{"formula": "rhombohedral Al4C6Zr3", "sg": "R-3m", "case": "at 300 K", "xc": "r2SCAN meta-GGA", "median free path of the heat carriers [nm]": 39, "median group velocity of heat-carrying phonons [km/s]": 3.7, "median heat-carrier lifetime [ps]": 11}
{"formula": "CuAl2-type FeGe2", "xc": "r2SCAN meta-GGA", "average Fe vibrational frequency ωav [cm⁻¹]": 217, "average Ge vibrational frequency ωav [cm⁻¹]": 154}
{"formula": "IrBr3", "sg": "C2/m", "xc": "r²SCAN+rVV10", "root-mean-square displacement of Ir along one axis at 0 K [Å]": 0.031, "root-mean-square displacement of Br along one axis at 0 K [Å]": 0.044}
{"formula": "cubic AgLa7Mn8O24", "sg": "Pm-3m", "xc": "r²SCAN+U", "Mn–O nearest-neighbor distance [Å]": 1.93, "La–O nearest-neighbor distance [Å]": 2.64, "Ag–O nearest-neighbor distance [Å]": 2.85}
{"formula": "orthorhombic ClGaS", "sg": "Pmn21", "xc": "r²SCAN+rVV10", "ω_max [cm⁻¹]": 431, "highest long-wavelength LO phonon frequency ωLO [cm⁻¹]": 431, "DOS-weighted average phonon frequency ωav [cm⁻¹]": 213, "Debye temperature ΘD based on the mean phonon frequency ⟨ω⟩ [K]": 408, "max. phononic bandgap width [cm⁻¹]": 67, "zero-point energy (ZPE) [meV per atom]": 39.6}
{"formula": "orthorhombic N4P2Sn", "sg": "Cmm2", "case": "at 600 K", "xc": "r2SCAN meta-GGA", "50% quantile of the κL-weighted phonon frequency distribution for a 100 nm grain size [cm⁻¹]": 64, "90% quantile of the κL-weighted phonon frequency distribution for a 100 nm grain size [cm⁻¹]": 370}
{"formula": "monoclinic CaSr5Te6", "sg": "C2/m", "xc": "r²SCAN with spin–orbit coupling", "thermopower S (undoped, T = 900 K) [μV K⁻¹]": -295}
{"formula": "BaCaTe4", "sg": "P4/nbm", "xc": "HSE06 with spin–orbit coupling", "intrinsic Seebeck coefficient at 600 K with DOS scattering [μV K⁻¹]": 629, "intrinsic Seebeck coefficient at 900 K with DOS scattering [μV K⁻¹]": 432}